| Formula | System | Functional | Remark | Result |
|---|---|---|---|---|
| CHC adlayer on the Al-terminated Al₃Ta(110) surface | in-plane cell area 1.4 nm² | RPBE//rev-vdW-DF2 | not checked against measurements; the surface itself rearranges; a forced packing, past saturation | average formation energy per adsorbate at a coverage of 12.9 nm⁻², relative to gas-phase CH₄ and H₂ 4.82 eV |
| NH-covered Si-terminated ZrSi₂(021) (c < a < b setting) | in-plane cell area 0.92 nm² | RPBE//rev-vdW-DF2 | not checked against measurements; the surface itself rearranges; at best metastable in rev-vdW-DF2; may be far too high, as forms that rebuild the surface were set aside | average formation energy per adsorbate at a coverage of 17.5 nm⁻², relative to gas-phase NH₃ and H₂ 0.31 eV |
| an adlayer of atomic I on Ir(111) | 1.03 nm² cell | RPBE//rev-vdW-DF2 | - | ΔEf per adsorbate at 6.8 nm^-2 vs. I2(g), mean -0.95 eV; ΔEf per adsorbate at 7.8 nm^-2 vs. I2(g), mean -0.78 eV; ΔEf per adsorbate at 8.7 nm^-2 vs. I2(g), mean -0.49 eV |
| layer of CHC adsorbed on the molybdenum/silicon-terminated (110) face of tetragonal-phase MoSi₂ | in-plane cell area 1.25 nm² | r2SCAN+rVV10//rev-vdW-DF2 | not checked against measurements; the surface itself rearranges | average formation energy per adsorbate at a coverage of 5.6 nm⁻², relative to gas-phase CH₄ and H₂ 3.57 eV; average formation energy per adsorbate at a coverage of 6.4 nm⁻², relative to gas-phase CH₄ and H₂ 3.78 eV; average formation energy per adsorbate at a coverage of 8.8 nm⁻², relative to gas-phase CH₄ and H₂ 4.13 eV |
| NH overlayer on Mo(111) | in-plane cell area 1.2 nm² | rev-vdW-DF2 | the surface itself rearranges; at best metastable in rev-vdW-DF2 | average formation energy per adsorbate at a coverage of 15.0 nm⁻², relative to gas-phase NH₃ and H₂ -0.44 eV |
| an adlayer of MeCp on Sc/Si-terminated ScSi(010) (axes c < a < b) | 1.16 nm² cell | optB88-vdW//rev-vdW-DF2 | not checked against measurements | average formation energy per adsorbate at a coverage of 0.9 nm⁻², relative to gas-phase CH₄ and H₂ 4.16 eV; average formation energy per adsorbate at a coverage of 1.7 nm⁻², relative to gas-phase CH₄ and H₂ 4.11 eV; average formation energy per adsorbate at a coverage of 2.6 nm⁻², relative to gas-phase CH₄ and H₂ 4.36 eV; average formation energy per adsorbate at a coverage of 3.4 nm⁻², relative to gas-phase CH₄ and H₂ 4.71 eV; average formation energy per adsorbate at a coverage of 4.3 nm⁻², relative to gas-phase CH₄ and H₂ 5.13 eV |
| an adlayer of atomic N on Si-terminated CoSi2(111) | 1.12 nm² cell | r2SCAN+rVV10//rev-vdW-DF2 | not checked against measurements; the surface itself rearranges; lies above a mixture of thinner and denser layers in rev-vdW-DF2; may be too high, as it was run without spin | ΔEf per adsorbate at 3.6 nm^-2 vs. N₂(g), mean 0.16 eV |
| atomic Cl adlayer on Si-terminated C49-TiSi₂(021) (a < c < b) | in-plane cell area 1.36 nm² | r2SCAN+rVV10//rev-vdW-DF2 | not checked against measurements | ΔEf per adsorbate at 0.7 nm^-2 vs. Cl₂(g), mean -2.55 eV; ΔEf per adsorbate at 3.7 nm^-2 vs. Cl₂(g), mean -2.50 eV; ΔEf per adsorbate at 5.2 nm^-2 vs. Cl₂(g), mean -2.42 eV; ΔEf per adsorbate at 7.4 nm^-2 vs. Cl₂(g), mean -2.30 eV |
| an adlayer of EtCp on Ni/Si-terminated NiSi(010) (axes b < a < c) | 1.73 nm² cell | RPBE//rev-vdW-DF2 | not checked against measurements | average formation energy per adsorbate at a coverage of 4.6 nm⁻², relative to gas-phase CH₄ and H₂ 9.12 eV |
| an adlayer of WCp on W(110) | 1.78 nm² cell | RPBE//rev-vdW-DF2 | not checked against measurements; at best metastable in rev-vdW-DF2 | ΔEf per adsorbate at 4.5 nm^-2 vs. W(s), CH₄(g), H₂(g), mean 6.99 eV |
| CN adlayer on the Si-terminated NbSi₂(101̄2) surface | in-plane cell area 1.53 nm² | r2SCAN+rVV10//rev-vdW-DF2 | not checked against measurements | ΔEf per adsorbate at θ = 0.7 nm⁻² (ref. CH₄(g), NH₃(g), H₂(g)) 2.22 eV; ΔEf per adsorbate at θ = 2.6 nm⁻² (ref. CH₄(g), NH₃(g), H₂(g)) 2.21 eV; ΔEf per adsorbate at θ = 3.9 nm⁻² (ref. CH₄(g), NH₃(g), H₂(g)) 2.24 eV; ΔEf per adsorbate at θ = 5.2 nm⁻² (ref. CH₄(g), NH₃(g), H₂(g)) 2.35 eV; ΔEf per adsorbate at θ = 6.5 nm⁻² (ref. CH₄(g), NH₃(g), H₂(g)) 2.48 eV |
| adlayer of iPr-amd on Al/Co-terminated CoAl(110) | 1.6 nm² cell, iPr-amd: N,N'-diisopropylacetamidinate | r2SCAN+rVV10//rev-vdW-DF2 | not checked against measurements; the program warned about an electronic state; the slab's lower magnetic state isn't used | ΔEf per adsorbate at θ = 0.6 nm⁻² (ref. CH₄(g), NH₃(g), H₂(g)) 5.83 eV |
| atomic C adlayer on Co/Si-terminated CoSi(100) | in-plane cell area 1.17 nm² | optB88-vdW//rev-vdW-DF2 | not checked against measurements; the surface itself rearranges | average formation energy per adsorbate at a coverage of 0.9 nm⁻², relative to gas-phase CH₄ and H₂ 2.52 eV; average formation energy per adsorbate at a coverage of 3.4 nm⁻², relative to gas-phase CH₄ and H₂ 2.51 eV; average formation energy per adsorbate at a coverage of 5.1 nm⁻², relative to gas-phase CH₄ and H₂ 2.52 eV; average formation energy per adsorbate at a coverage of 6.8 nm⁻², relative to gas-phase CH₄ and H₂ 2.52 eV; average formation energy per adsorbate at a coverage of 8.5 nm⁻², relative to gas-phase CH₄ and H₂ 2.58 eV |
| atomic N adlayer on Al/Ir-terminated IrAl(110) | in-plane cell area 1.02 nm² | RPBE//rev-vdW-DF2 | not checked against measurements; the surface itself rearranges; lies above a mixture of thinner and denser layers in rev-vdW-DF2 | ΔEf per adsorbate at 7.8 nm^-2 vs. N₂(g), mean 0.77 eV; ΔEf per adsorbate at 9.8 nm^-2 vs. N₂(g), mean 0.81 eV |
| CN overlayer on Ru(101̄5) | in-plane cell area 1.35 nm² | RPBE//rev-vdW-DF2 | lies above a mixture of thinner and denser layers in rev-vdW-DF2 | ΔEf per adsorbate at θ = 10.3 nm⁻² (ref. CH₄(g), NH₃(g), H₂(g)) 2.76 eV |
| CH₃CH(CH₂)CH₃/RhAl(110), Al/Rh-terminated surface | in-plane cell area 1.01 nm² | r2SCAN+rVV10//rev-vdW-DF2 | not checked against measurements; a forced packing, past saturation | average formation energy per adsorbate at a coverage of 6.9 nm⁻², relative to gas-phase CH₄ and H₂ 4.02 eV |
| atomic Br adlayer on Si-terminated TiSi(210) (b < c < a) | in-plane cell area 0.97 nm² | optB88-vdW//rev-vdW-DF2 | not checked against measurements; at best metastable in rev-vdW-DF2; lies above a mixture of thinner and denser layers in rev-vdW-DF2 | ΔEf per adsorbate at 11.3 nm^-2 vs. Br₂(g), mean -1.07 eV |
| an adlayer of SiF on Si-terminated Mo5Si3(110) | 1.01 nm² cell | RPBE//rev-vdW-DF2 | not checked against measurements | ΔEf per adsorbate at θ = 1.0 nm⁻² (ref. HF(g), SiH₄(g), H₂(g)) -1.20 eV; ΔEf per adsorbate at θ = 4.0 nm⁻² (ref. HF(g), SiH₄(g), H₂(g)) -1.14 eV; ΔEf per adsorbate at θ = 8.0 nm⁻² (ref. HF(g), SiH₄(g), H₂(g)) -1.03 eV; ΔEf per adsorbate at θ = 9.9 nm⁻² (ref. HF(g), SiH₄(g), H₂(g)) -0.90 eV; ΔEf per adsorbate at θ = 11.9 nm⁻² (ref. HF(g), SiH₄(g), H₂(g)) -0.66 eV |
| SiCl adsorbed on Si-terminated tetragonal WSi₂(112) | in-plane cell area 1.24 nm² | r2SCAN+rVV10//rev-vdW-DF2 | not checked against measurements; the surface itself rearranges; may be far too high, as forms that rebuild the surface were set aside | ΔEf per adsorbate at θ = 4.8 nm⁻² (ref. SiH₄(g), HCl(g), H₂(g)) -1.33 eV |
| surface-bound SiH₃ on the Ni-terminated (100) plane of delta-phase Ni₂Si (unit-cell axes b < a < c) | in-plane cell area 1.05 nm² | RPBE//rev-vdW-DF2 | not checked against measurements; at best metastable in rev-vdW-DF2 | average formation energy per adsorbate at a coverage of 6.7 nm⁻², relative to gas-phase SiH₄ and H₂ -0.29 eV |
| Al(CH₃) adlayer on the Al-terminated Al₃Ti(110) surface | in-plane cell area 1.4 nm² | rev-vdW-DF2 | not checked against measurements | ΔEf per adsorbate at 0.7 nm^-2 vs. Al(s), CH₄(g), H₂(g), mean 0.01 eV; ΔEf per adsorbate at 2.9 nm^-2 vs. Al(s), CH₄(g), H₂(g), mean 0.10 eV; ΔEf per adsorbate at 4.3 nm^-2 vs. Al(s), CH₄(g), H₂(g), mean 0.13 eV; ΔEf per adsorbate at 5.7 nm^-2 vs. Al(s), CH₄(g), H₂(g), mean 0.13 eV; ΔEf per adsorbate at 8.6 nm^-2 vs. Al(s), CH₄(g), H₂(g), mean 0.23 eV; ΔEf per adsorbate at 10.0 nm^-2 vs. Al(s), CH₄(g), H₂(g), mean 0.41 eV |
| CH₃O overlayer on Rh(211) | in-plane cell area 1.07 nm² | RPBE//rev-vdW-DF2 | - | ΔEf per adsorbate at θ = 0.9 nm⁻² (ref. CH₄(g), H₂O(g), H₂(g)) 1.11 eV; ΔEf per adsorbate at θ = 3.7 nm⁻² (ref. CH₄(g), H₂O(g), H₂(g)) 1.28 eV; ΔEf per adsorbate at θ = 5.6 nm⁻² (ref. CH₄(g), H₂O(g), H₂(g)) 1.52 eV; ΔEf per adsorbate at θ = 7.5 nm⁻² (ref. CH₄(g), H₂O(g), H₂(g)) 1.72 eV; ΔEf per adsorbate at θ = 8.4 nm⁻² (ref. CH₄(g), H₂O(g), H₂(g)) 1.81 eV; ΔEf per adsorbate at θ = 9.4 nm⁻² (ref. CH₄(g), H₂O(g), H₂(g)) 1.97 eV |
| adsorbed C atoms on the Si-terminated PtSi(011) facet (b < a < c setting) | in-plane cell area 1.58 nm² | optB88-vdW//rev-vdW-DF2 | not checked against measurements | average formation energy per adsorbate at a coverage of 0.6 nm⁻², relative to gas-phase CH₄ and H₂ 3.41 eV; average formation energy per adsorbate at a coverage of 2.5 nm⁻², relative to gas-phase CH₄ and H₂ 3.12 eV; average formation energy per adsorbate at a coverage of 5.1 nm⁻², relative to gas-phase CH₄ and H₂ 3.10 eV |
| NH adlayer on the Si-terminated Mo₃Si(110) surface | in-plane cell area 1.35 nm² | optB88-vdW//rev-vdW-DF2 | not checked against measurements; the surface itself rearranges | average formation energy per adsorbate at a coverage of 11.8 nm⁻², relative to gas-phase NH₃ and H₂ -0.38 eV; average formation energy per adsorbate at a coverage of 13.3 nm⁻², relative to gas-phase NH₃ and H₂ -0.30 eV; average formation energy per adsorbate at a coverage of 14.0 nm⁻², relative to gas-phase NH₃ and H₂ -0.26 eV; average formation energy per adsorbate at a coverage of 14.8 nm⁻², relative to gas-phase NH₃ and H₂ -0.25 eV; average formation energy per adsorbate at a coverage of 15.5 nm⁻², relative to gas-phase NH₃ and H₂ -0.22 eV; average formation energy per adsorbate at a coverage of 16.3 nm⁻², relative to gas-phase NH₃ and H₂ -0.11 eV |
| CH₃O overlayer on Co(0001) | in-plane cell area 0.85 nm² | r2SCAN+rVV10//rev-vdW-DF2 | not checked against measurements; a forced packing, past saturation | ΔEf per adsorbate at θ = 11.8 nm⁻² (ref. CH₄(g), H₂O(g), H₂(g)) 1.06 eV |
| CH₃O overlayer on Pt(111) | in-plane cell area 1.29 nm² | RPBE//rev-vdW-DF2 | - | ΔEf per adsorbate at θ = 9.3 nm⁻² (ref. CH₄(g), H₂O(g), H₂(g)) 2.78 eV; ΔEf per adsorbate at θ = 10.1 nm⁻² (ref. CH₄(g), H₂O(g), H₂(g)) 2.95 eV; ΔEf per adsorbate at θ = 10.9 nm⁻² (ref. CH₄(g), H₂O(g), H₂(g)) 3.14 eV |
| SiH₃ overlayer on Ni(111) | in-plane cell area 0.85 nm² | r2SCAN+rVV10//rev-vdW-DF2 | not checked against measurements | average formation energy per adsorbate at a coverage of 1.2 nm⁻², relative to gas-phase SiH₄ and H₂ -1.86 eV; average formation energy per adsorbate at a coverage of 2.4 nm⁻², relative to gas-phase SiH₄ and H₂ -1.86 eV; average formation energy per adsorbate at a coverage of 3.5 nm⁻², relative to gas-phase SiH₄ and H₂ -1.83 eV; average formation energy per adsorbate at a coverage of 4.7 nm⁻², relative to gas-phase SiH₄ and H₂ -1.73 eV |
| an adlayer of (CH3)3CN on Si-terminated TaSi2(10-12) | 2.04 nm² cell | r2SCAN+rVV10//rev-vdW-DF2 | not checked against measurements; the surface itself rearranges; a forced packing, past saturation; may be far too high, as forms that rebuild the surface were set aside | ΔEf per adsorbate at θ = 4.9 nm⁻² (ref. CH₄(g), NH₃(g), H₂(g)) 3.49 eV |
| overlayer of CH₃C on the Mo/N-terminated (001) surface of β-Mo₂N | in-plane cell area 1.08 nm² | rev-vdW-DF2 | not checked against measurements; a forced packing, past saturation | average formation energy per adsorbate at a coverage of 10.2 nm⁻², relative to gas-phase CH₄ and H₂ 2.24 eV |
| NH adlayer on the Si-terminated NiSi₂(111) surface | in-plane cell area 1.15 nm² | rev-vdW-DF2 | not checked against measurements; lies above a mixture of thinner and denser layers in rev-vdW-DF2 | average formation energy per adsorbate at a coverage of 3.5 nm⁻², relative to gas-phase NH₃ and H₂ 0.27 eV |
| an adlayer of C2H5 on Al-terminated γ-TiAl(110) | 1.37 nm² cell | RPBE//rev-vdW-DF2 | not checked against measurements; the surface itself rearranges; at best metastable in rev-vdW-DF2; may be far too high, as forms that rebuild the surface were set aside | average formation energy per adsorbate at a coverage of 9.5 nm⁻², relative to gas-phase CH₄ and H₂ 2.80 eV |
| an adlayer of NH on Ru/Si-terminated CsCl-type RuSi(110) | 0.97 nm² cell | r2SCAN+rVV10//rev-vdW-DF2 | not checked against measurements; the surface itself rearranges; lies above a mixture of thinner and denser layers in rev-vdW-DF2 | average formation energy per adsorbate at a coverage of 9.3 nm⁻², relative to gas-phase NH₃ and H₂ -0.02 eV; average formation energy per adsorbate at a coverage of 13.4 nm⁻², relative to gas-phase NH₃ and H₂ 0.13 eV |